Calculated properties

Formula, Space group, Functional, Result
Cu18Ga, "R-3, rhombohedral", DFT (r2SCAN), Im ε_inter at ħω = 3 eV 6.7; Im ε_inter at ħω = 5 eV 6.5
Fe2Rh3, "I4/mmm, tetragonal", DFT (r2SCAN), Im ε_inter at ħω = 3 eV 22; Im ε_inter at ħω = 5 eV 6.4
Pb2Sn3Se6, "C2/m, monoclinic", r2SCAN+rVV10, Im ε_inter at ħω = 3 eV 20; Im ε_inter at ħω = 5 eV 7.0
Y4As3P, Cmmm, DFT (r2SCAN), Im ε_inter at ħω = 0.5 eV 0.77; Im ε_inter at ħω = 0.75 eV 0.31; Im ε_inter at ħω = 1 eV 5.8; Im ε_inter at ħω = 1.25 eV 10; Im ε_inter at ħω = 1.5 eV 12; Im ε_inter at ħω = 2 eV 10
La2InBi, "Cmcm, orthorhombic", r2SCAN+rVV10, Im ε_inter at ħω = 3 eV 10; Im ε_inter at ħω = 5 eV 9.8
ScCl (scandium monochloride), "R-3m, rhombohedral", r2SCAN+rVV10, Im ε_inter at ħω = 0.5 eV 0.05; Im ε_inter at ħω = 0.75 eV 0.13; Im ε_inter at ħω = 1 eV 5.8; Im ε_inter at ħω = 1.25 eV 7.7; Im ε_inter at ħω = 1.5 eV 6.2; Im ε_inter at ħω = 2 eV 8.2
La2ScIr4As3, "P-4m2, tetragonal", DFT (r2SCAN), Im ε_inter at ħω = 0.5 eV 28; Im ε_inter at ħω = 0.75 eV 27; Im ε_inter at ħω = 1 eV 24; Im ε_inter at ħω = 1.25 eV 18; Im ε_inter at ħω = 1.5 eV 13; Im ε_inter at ħω = 2 eV 16
Rh2ZnIn, "Fm-3m, cubic", DFT (r2SCAN), Im ε_inter at ħω = 3 eV 11; Im ε_inter at ħω = 5 eV 4.4
Sc6ZnSb2, "P-62m, hexagonal", DFT (r2SCAN), Im ε_inter at ħω = 0.5 eV 24; Im ε_inter at ħω = 0.75 eV 21; Im ε_inter at ħω = 1 eV 24; Im ε_inter at ħω = 1.25 eV 20; Im ε_inter at ħω = 1.5 eV 25; Im ε_inter at ħω = 2 eV 13
BaSr3Ag4, "Im-3m, cubic", DFT (r2SCAN), Im ε_inter at ħω = 0.5 eV 34; Im ε_inter at ħω = 0.75 eV 7.3; Im ε_inter at ħω = 1 eV 4.4; Im ε_inter at ħω = 1.25 eV 2.7; Im ε_inter at ħω = 1.5 eV 2.5; Im ε_inter at ħω = 2 eV 7.7
TaMo2Cr, "F-43m, cubic", DFT (r2SCAN), Im ε_inter at ħω = 0.5 eV 63; Im ε_inter at ħω = 0.75 eV 40; Im ε_inter at ħω = 1 eV 42; Im ε_inter at ħω = 1.25 eV 44; Im ε_inter at ħω = 1.5 eV 33; Im ε_inter at ħω = 2 eV 29
ZnInGa6, Pmm2, DFT (r2SCAN), Im ε_inter at ħω = 3 eV 24; Im ε_inter at ħω = 5 eV 3.4
ScZn17Al, "R3m, rhombohedral", DFT (r2SCAN), Im ε_inter at ħω = 3 eV 17; Im ε_inter at ħω = 5 eV 3.5
RhPd2Al4, "Cmmm, orthorhombic", DFT (r2SCAN), Im ε_inter at ħω = 0.5 eV 62; Im ε_inter at ħω = 0.75 eV 37; Im ε_inter at ħω = 1 eV 24; Im ε_inter at ħω = 1.25 eV 18; Im ε_inter at ħω = 1.5 eV 16; Im ε_inter at ħω = 2 eV 11
CuMgIn2Te4, "I-42m, tetragonal", r2SCAN+rVV10, Im ε_inter at ħω = 0.5 eV 0.66; Im ε_inter at ħω = 0.75 eV 0.20; Im ε_inter at ħω = 1 eV 1.0; Im ε_inter at ħω = 1.25 eV 2.1; Im ε_inter at ħω = 1.5 eV 0.54; Im ε_inter at ħω = 2 eV 4.3
Yb4Rh7As6, "Im-3m, cubic", DFT (r2SCAN), Im ε_inter at ħω = 3 eV 11; Im ε_inter at ħω = 5 eV 8.8
Nb3Ir2Pd, "P4/mmm, tetragonal", DFT (r2SCAN), Im ε_inter at ħω = 3 eV 21; Im ε_inter at ħω = 5 eV 15
Ca2MgPt2Sn3, "Cm, monoclinic", DFT (r2SCAN), Im ε_inter at ħω = 3 eV 13; Im ε_inter at ħω = 5 eV 6.5
IrPdZn5, "P4/mmm, tetragonal", DFT (r2SCAN), Im ε_inter at ħω = 0.5 eV 68; Im ε_inter at ħω = 0.75 eV 25; Im ε_inter at ħω = 1 eV 15; Im ε_inter at ħω = 1.25 eV 13; Im ε_inter at ħω = 1.5 eV 16; Im ε_inter at ħω = 2 eV 11
Y2CrAlC, "P4/mmm, tetragonal", DFT (r2SCAN), Im ε_inter at ħω = 0.5 eV 25; Im ε_inter at ħω = 0.75 eV 19; Im ε_inter at ħω = 1 eV 26; Im ε_inter at ħω = 1.25 eV 20; Im ε_inter at ħω = 1.5 eV 18; Im ε_inter at ħω = 2 eV 20
SrAg4As2, "P4_2/mnm, tetragonal", DFT (r2SCAN), Im ε_inter at ħω = 0.5 eV 5.7; Im ε_inter at ħω = 0.75 eV 6.0; Im ε_inter at ħω = 1 eV 8.6; Im ε_inter at ħω = 1.25 eV 14; Im ε_inter at ħω = 1.5 eV 14; Im ε_inter at ħω = 2 eV 18
Li2CaMg10, "Fmmm, orthorhombic", DFT (r2SCAN), Im ε_inter at ħω = 3 eV 3.8; Im ε_inter at ħω = 5 eV 1.0
ReB2-type RuB2, P63/mmc, DFT (r2SCAN), Im ε_inter at ħω = 3 eV 15; Im ε_inter at ħω = 5 eV 9.6
Sr2Pt3InAl4, "P-4m2, tetragonal", DFT (r2SCAN), Im ε_inter at ħω = 3 eV 5.8; Im ε_inter at ħω = 5 eV 6.3